Compound; Symmetry; System; Method; Remark; Result
ordered Hf0.5Zr0.5O2; Pc, no. 7; nitrogen interstitial (N(i)), spin-polarized, total moment 0 μB at charge state -1 and 1 μB at charge state -2; HISS; "one charge is never the lowest (negative U); such values missed their lab check"; vertical absorption energy for exciting an electron from the defect at charge -2 to the conduction band 4.95 eV
rutile SnO2; -; silver-on-tin substitution (Ag(Sn)), spin-polarized, total moment 2 μB at charge state -1 and 1 μB at charge state -2; DFT-r2SCAN; "one charge would lose its carrier to a band; such energies were too low in their lab check"; "vertical absorption energy for exciting an electron from the defect at charge -2 to the conduction band 0.31 eV; vertical optical emission energy, defect to valence band, charge -2 before capture 1.47 eV"
α-Al2O3; R-3c; Ni on Al's site, net spin 2 μB at charge -1 and 1 μB at charge -2; DFT-HSE06; such energies were too low in their lab check; "vertical absorption energy for exciting an electron from the defect at charge -2 to the conduction band 2.59 eV; vertical optical emission energy, defect to valence band, charge -2 before capture 5.53 eV"
rhombohedral LaAlO3; R-3c; Sb on Al's site, net spin 0 μB at charge +2 and 1 μB at charge +1; DFT-r2SCAN; "one charge is never the lowest (negative U); such energies were too low in their lab check"; "vertical absorption energy for exciting an electron from the defect at charge +1 to the conduction band 1.80 eV; vertical optical emission energy, defect to valence band, charge +1 before capture 2.59 eV"
beta-Ga2O3; -; cadmium-on-gallium substitution (Cd(Ga)), Ga site, CN = 6 (O), d_avg = 2.00 Å, M = 1 μB (q = 0), 0 μB (q = -1); DFT-r2SCAN; "the host also self-traps holes; such energies were too low in their lab check"; vertical photoionization energy for hole emission from charge state 0 1.08 eV
baddeleyite-type HfO2; -; aluminum–aluminum complex (Al(Hf)–Al(Hf)), total magnetic moment 1 μB for q = -1 and 0 μB for q = -2, metastable configuration at q = -1; DD-r2SCAN; "one charge is never the lowest (negative U); the host also self-traps holes; such values missed their lab check"; vertical photoionization energy for hole emission from charge state -1 3.08 eV
beta-Si3N4; -; boron–oxygen complex (B(Si)–O(N)), N site with 3 Si ligands, mean bond length 1.74 Å, net spin moment 1 μB when the charge is -1 and 0 μB when it is -2, metastable geometry at charge -2; DD-r2SCAN; "one charge is never the lowest (negative U); the pair isn't bound at some charges; such values missed their lab check"; "vertical absorption energy for exciting an electron from the defect at charge -2 to the conduction band 2.91 eV; vertical optical emission energy, defect to valence band, charge -2 before capture 4.04 eV"
sinoite (Si2N2O); -; germanium-on-silicon substitution (Ge(Si)), spin-polarized, total moment 1 μB at charge state -1 and 0 μB at charge state -2; DFT-r2SCAN; "one charge is never the lowest (negative U); it has rearranged away from the named sites; the same atoms are lower as another defect; such energies were too low in their lab check"; "vertical absorption energy for exciting an electron from the defect at charge -2 to the conduction band 3.54 eV; vertical optical emission energy, defect to valence band, charge -2 before capture 2.08 eV"
bixbyite In2O3; Ia-3; Mg on In's site next to a vacancy of In, on the In site with 6 O neighbours at a mean 2.18 Å and the In site with 6 O neighbours at a mean 2.19 Å, net spin 4 μB at charge +2 and 3 μB at charge +1; DFT-r2SCAN; "the same atoms are lower as another defect; one charge would lose its carrier to a band; the host also self-traps holes; such energies were too low in their lab check"; vertical photoionization energy for hole emission from charge state +2 0.25 eV
CaF2; Fm-3m; La on Ca's site, net spin 0 μB at charge +1 and 1 μB at charge 0; DFT-HSE06; such energies were too low in their lab check; "vertical absorption energy for exciting an electron from the defect at charge 0 to the conduction band 2.50 eV; vertical optical emission energy, defect to valence band, charge 0 before capture 6.94 eV"
cubic Y2O3; -; oxygen self-interstitial (O(i)), spin-polarized, total moment 0 μB at charge state +2 and 1 μB at charge state +1; DD-r2SCAN; "the host also self-traps holes; such values missed their lab check"; vertical photoionization energy for hole emission from charge state +2 5.63 eV
wurtzite GaN; -; oxygen–vacancy complex (O(N)–V(N)), total magnetic moment 0 μB for q = +2 and 1 μB for q = +1, metastable configuration at q = +2; DFT-r2SCAN; "the pair isn't bound at some charges; such energies were too low in their lab check"; "vertical absorption energy for exciting an electron from the defect at charge +1 to the conduction band 1.30 eV; vertical optical emission energy, defect to valence band, charge +1 before capture 1.07 eV"